First-principles data

r2SCAN gives the Cu(Ti) alloy at 500 K a free energy of segregation to grain boundaries of -0.433 eV, a segregation energy at the deepest site of -0.527 eV and a volume added per dissolved atom of 5.16 Å³. r2SCAN predicts that the Al(Pb) alloy at 600 K has a free energy of segregation to grain boundaries of -0.942 eV, a segregation energy at the deepest site of -1.32 eV and a volume added per dissolved atom of 16.9 Å³. r2SCAN predicts that Cd in Cu at 600 K has a free energy of segregation to grain boundaries of -0.506 eV, a segregation energy at the deepest site of -0.812 eV and a volume added per dissolved atom of 8.48 Å³. r2SCAN gives the Ni(Re) alloy at 750 K a free energy of segregation to grain boundaries of -0.084 eV, a segregation energy at the deepest site of -0.128 eV and a volume added per dissolved atom of 4.38 Å³. r2SCAN predicts that the Al(S) alloy at 650 K has a free energy of segregation to grain boundaries of -1.06 eV, a segregation energy at the deepest site of -1.35 eV and a volume added per dissolved atom of 6.94 Å³. r2SCAN gives the Cu(Ag) alloy at 700 K a free energy of segregation to grain boundaries of -0.359 eV, a segregation energy at the deepest site of -0.613 eV and a volume added per dissolved atom of 6.21 Å³. r2SCAN predicts that the Cu(Na) alloy at 600 K has a free energy of segregation to grain boundaries of -0.753 eV, a segregation energy at the deepest site of -0.889 eV and a volume added per dissolved atom of 7.10 Å³. r2SCAN predicts that the Ni(Zr) alloy at 600 K has a free energy of segregation to grain boundaries of -1.10 eV, a segregation energy at the deepest site of -1.24 eV and a volume added per dissolved atom of 9.91 Å³. r2SCAN predicts that the Al(B) alloy at 600 K has a free energy of segregation to grain boundaries of -0.772 eV, a segregation energy at the deepest site of -1.06 eV and a volume added per dissolved atom of 10.8 Å³. r2SCAN gives the Cu(Ru) alloy at 600 K a free energy of segregation to grain boundaries of -0.176 eV, a segregation energy at the deepest site of -0.251 eV and a volume added per dissolved atom of 3.06 Å³. r2SCAN predicts that the Cu(H) alloy at 850 K has a free energy of segregation to grain boundaries of -0.201 eV, a segregation energy at the deepest site of -0.298 eV and a volume added per dissolved atom of 2.89 Å³. r2SCAN gives the Cu(Mn) alloy at 750 K a free energy of segregation to grain boundaries of -0.238 eV, a segregation energy at the deepest site of -0.346 eV and a volume added per dissolved atom of 3.48 Å³. r2SCAN gives the Ni(Sn) alloy at 700 K a free energy of segregation to grain boundaries of -0.731 eV, a segregation energy at the deepest site of -1.01 eV and a volume added per dissolved atom of 8.63 Å³. r2SCAN predicts that Ir in Cu at 400 K has a free energy of segregation to grain boundaries of -0.128 eV, a segregation energy at the deepest site of -0.261 eV and a volume added per dissolved atom of 3.79 Å³. r2SCAN predicts that the Ag(Cd) alloy at 550 K has a free energy of segregation to grain boundaries of -0.090 eV, a segregation energy at the deepest site of -0.148 eV and a volume added per dissolved atom of 2.56 Å³. r2SCAN predicts that Al in Ag at 450 K has a free energy of segregation to grain boundaries of -0.137 eV, a segregation energy at the deepest site of -0.236 eV and a volume added per dissolved atom of -2.46 Å³.